Computed values

crystal  space group  method  remark  energy of formation [eV/atom]
cubic Cu3Ti4O12  Im-3  r2SCAN  -  -2.32
trigonal CuZn2O3  P3m1  LDA  doubtful: it includes the strain energy of another functional's geometry  -1.26
monoclinic CoGe  -  LDA  -  -0.33
trigonal Si3P4  P31c  PBEsol+D3  doubtful: it includes the strain energy of another functional's geometry  0.00
GeSi9  Cm  PBE  -  0.01
tetragonal WSiC2  P-4m2  LDA  -  0.45
rhombohedral ordered In0.4Ga0.6As  R3m  AM05  doubtful: it includes the strain energy of another functional's geometry  -0.25
orthorhombic ordered Zr0.5Ti0.5TaSi2  Pmmm  PBEsol  -  -0.44
Zn2GeSe3  P3m1  rSCAN  doubtful: it includes the strain energy of another functional's geometry  -0.51
hexagonal Ge5Sn  P-62m  PBE+rVV10L  doubtful: it includes the strain energy of another functional's geometry  0.04
Mg2SmMn9  P63/mmc  PBE  -  0.17
orthorhombic YNi2Ga  Pnma  PBE  -  -0.53
SrPbRu2O6  Pmn21  r2SCAN  -  -1.59
trigonal Zr2Nb4C3  P-3m1  PW91  doubtful: it includes the strain energy of another functional's geometry  -0.58
CdMn2SiO6  P-3m1  PBEsol  not the ground state  -1.51
Ca4BiAs  I4mm  r2SCAN  -  -1.01